Computed values

r2SCAN + SOC predicts that SrLa3Co8P8 (P4/mmm) has a magnetic anisotropy constant of -0.67 MJ/m³, a magnetic anisotropy energy of -0.17 meV per magnetic atom and a spin magnetisation of 0.20 T.